| compound | case | method | remark | thermodynamic threshold (T = 0 K) [eV] |
|---|---|---|---|---|
| reaction CHF2OCH3(g) + e⁻ → CHF2OCH2⁺(g) + H(g) + 2e⁻ | parent molecule: difluoromethyl methyl ether | CCSD(T)//ωB97X-D3(BJ) | - | 11.98 |
| reaction ReO2(OH)(g) + e⁻ → ReO(OH)⁺(g) + O(g) + 2e⁻ | - | ωB97M-V//ωB97X-D3(BJ) | not checked against measurements | 15.31 |
| gas-phase dissociative electron attachment e⁻ + BCl2(OtBu) → BCl2 + OtBu⁻ | - | B2GP-PLYP-D3(BJ)//ωB97X-D3(BJ) | not checked against measurements | 4.01 |
| formation of the SeO2⁺/O⁻ ion pair in electron collisions with free SeO3 molecules | - | CCSD(T)//ωB97X-D3(BJ) | not checked against measurements | 12.40 |
| gas-phase ion-pair formation e⁻ + BH(OtBu) → BH⁻ + OtBu⁺ (rearranged) + e⁻ | - | PBE0-D3(BJ)//ωB97X-D3(BJ) | not checked against measurements | 10.88 |
| gas-phase dissociative ionization e⁻ + Al(NEt2)2 → Al(NEt2)⁺ + NEt2 + 2 e⁻ | - | B2GP-PLYP-D3(BJ)//ωB97X-D3(BJ) | not checked against measurements | 9.55 |
| gas-phase dissociative ionization e⁻ + Ru(MeCp)(NH2) → Ru(MeCp) + NH2⁺ + 2 e⁻ | - | ωB97M-V//ωB97X-D3(BJ) | not checked against measurements | 15.05 |
| the gas-phase ion-pair formation e⁻ + SbH2(SH) → SbH(SH)⁺ + H⁻ + e⁻ | - | CCSD(T)//ωB97X-D3(BJ) | not checked against measurements | 9.68 |